Computed values

Task: estimate the HSE result for the tetragonal Mg<sub>2</sub>Sc<sub>2</sub>Ir<sub>4</sub>B(101) surface (space group I4/mmm, tetragonal) (14.0 Å thin film).
Answer: density of states within about 0.2 eV of the Fermi energy 0.178 states/eV per atom

Q: What does r²SCAN+D3(BJ) give for V2CdBr6 (space group C2/m)?
A: The volume is 26.8 Å3/atom.

Q: What does DFT-LDA give for the monoclinic SiGe(010) surface (space group Cm, monoclinic) (hydrogen-terminated film, 7.9 Å thick)?
A: The E<sub>vac</sub> − E<sub>VBM</sub> is 4.56 eV.

Q: What does r²SCAN+rVV10 give for Mn replacing Fe in tetragonal LaFeCN (space group P4/nmm, tetragonal) (1/8 substitution)?
A: The density of states within about 0.4 eV of the Fermi energy is 0.262 states/eV per atom, the spin polarisation in the vicinity of the Fermi level is 38.63 %, the cell spin magnetic moment is 14.18 Bohr magnetons and the maximum local spin moment is 2.209 Bohr magnetons.

Q: What does r²SCAN give for a neutral vacant vanadium site in trigonal Ta<sub>5</sub>VC<sub>3</sub> (space group P3m1, trigonal) (36-site supercell)?
A: The average outward movement of the atoms coordinating the defect site is 0.081 Å and the maximum change in position of a host atom is 0.105 Å.

Q: What does HSE give for rhombohedral NaGeP (space group R3m, rhombohedral)?
A: The calculated maximum gap around the Fermi energy is 1.217 eV and the calculated highest occupied to lowest unoccupied eigenvalue gap is 1.217 eV.

Q: What does PET-OMAD-S (machine-learned potential) give for a neutral vacant Si site (next to 2 Ge, 3 Si and 5 W) in monoclinic W<sub>3</sub>MoGe<sub>2</sub>Si<sub>6</sub> (space group Pm, monoclinic) (24-atom simulation cell, with respect to the elemental phases)?
A: The ΔE<sub>f</sub> is 2.15 eV.

Task: estimate the rev-vdW-DF2 result for the tetragonal Mg<sub>4</sub>ZnSn<sub>3</sub>(110) surface (space group P4/mmm, tetragonal) (4.5 Å thin film) (remark: doubtful: it includes the strain energy of another functional's geometry).
Answer: specific surface energy 0.58 J/m²

Task: estimate the r²SCAN+rVV10 result for CrTeBr (space group P-1).
Answer: m<sub>h</sub>* (harmonic average over directions) 0.571 m0 and maximum local spin moment 3.386 Bohr magnetons

Q: What does GGA-PBEsol give for RbSr2TaO5 (space group Immm)?
A: The lowest zone-center optical phonon frequency (negative if imaginary) is 71.02 cm-1.

Task: estimate the r²SCAN result for As substituting for N in MgGeN2 (space group I-42d) (1 in 20).
Answer: lattice constant a 4.750 Å, lattice parameter c 8.631 Å, average of the 4 shortest interatomic distances from the doping site 2.338 Å and atomic volume change ΔΩ/Ω<sub>0</sub> 3.825 %

Task: estimate the HSE result for the cubic CaF<sub>2</sub>(311) surface (space group Fm-3m, cubic) (6.5 Å thin film).
Answer: calculated electronic band gap 8.09 eV
As measured, bulk CaF2 (Fm-3m) has a band gap of 12.0 eV (298 K).

Task: estimate the HSE result for the triclinic Mg<sub>2</sub>Pt<sub>3</sub>Pd<sub>8</sub>(010) surface (space group P-1, triclinic) (17.7 Å thin film).
Answer: calculated electronic band gap 0.00 eV

Q: What does GGA-PBEsol give for trigonal Sc<sub>3</sub>Rh<sub>2</sub> (space group P-3m1, trigonal)?
A: The density of states within about 0.2 eV of the Fermi energy is 0.739 states/eV per atom, the isotropic shear modulus μ (Hill approximation) is 34.02 GPa, the VRH-averaged elastic modulus E is 92.61 GPa, the elastic constant C<sub>11</sub> is 154.7 GPa, the elastic constant C<sub>12</sub> is 84.41 GPa and the elastic constant C<sub>13</sub> is 95.11 GPa.

Q: What does GGA-PBEsol give for the (001) surface of Na5InO4 (space group Pmmn) (10.9 Å film)?
A: The specific surface energy is 0.75 J/m².

Q: What does GGA-PBEsol give for the monoclinic RuIr<sub>2</sub>Co(010) surface (space group Cm, monoclinic) (5.4 Å thin film) (remark: doubtful)?
A: The net magnetic moment μ is 0.58 μ_B/atom.

Task: estimate the GGA-PBEsol result for a neutral vacant S site (site 2 of 3) in monoclinic Ba<sub>2</sub>Bi<sub>2</sub>S<sub>5</sub> (space group C2/m, monoclinic) (36-site supercell).
Answer: calculated maximum gap around the Fermi energy 0.719 eV and calculated highest occupied to lowest unoccupied eigenvalue gap 0.719 eV

Q: What does HSE give for tetragonal In<sub>2</sub>CrO<sub>6</sub> (space group I-42m, tetragonal)?
A: The strong-absorption onset (α = 10 μm⁻¹) is 3.700 eV, the reflectance (589 nm) is 15.92 %, the index of refraction n for 589 nm light is 2.328, the optical constant k at λ = 589 nm is 0.000, the index of refraction n for 193 nm light is 1.814 and the optical constant k at λ = 193 nm is 1.259.

Task: estimate the r²SCAN result for the (100) surface of ScHfTaO6 (space group P42nm) (9.6 Å film).
Answer: E<sub>vac</sub> − E<sub>VBM</sub> 8.09 eV

Task: estimate the GGA-PBEsol result for Se replacing B in alpha-MoB<sub>2</sub> (Se doping level: 12.5%).
Answer: density of states within about 0.4 eV of the Fermi energy 0.320 states/eV per atom

Task: estimate the SevenNet-l3i5 (machine-learned potential) result for P replacing O (next to 1 Cd and 3 Zn) in trigonal Mg<sub>2</sub>CdZnO<sub>4</sub> (space group P3m1, trigonal) (1/16 substitution).
Answer: ΔE<sub>sub</sub> 3.43 eV

Q: What does optB88-vdW give for the tetragonal Hf<sub>5</sub>TaFe<sub>4</sub>(110) surface (space group P4/mmm, tetragonal) (8.8 Å thin film)?
A: The work function φ is 3.87 eV.

Q: What does GGA-PBEsol give for Te replacing S (6-fold site) in rhombohedral Ca<sub>3</sub>Sc<sub>3</sub>ZnS<sub>8</sub> (space group R-3m, rhombohedral) (1/16 substitution)?
A: The density of states within about 0.4 eV of the Fermi energy is 0.214 states/eV per atom.

Task: estimate the r²SCAN result for Mn replacing Cu in hexagonal Y<sub>3</sub>CuGeSe<sub>7</sub> (space group P6<sub>3</sub>, hexagonal) (1/4 substitution) (remark: doubtful: the moment doesn't fit the electron count, so bands are partly filled on this k-mesh).
Answer: cell spin magnetic moment 4.5 Bohr magnetons and maximum local spin moment 4.322 Bohr magnetons